r²SCAN gives S at the Σ13 (431)[-111] symmetric tilt grain boundary in bcc Mo (substituting on the most open Mo site, one solute atom per 1.01 nm²) (remark: this method missed its lab check; the solute relaxes over 1 Å off that site) a solute segregation energy, referenced to a substitutional site in bulk Mo (negative values favour segregation) of -0.85 eV.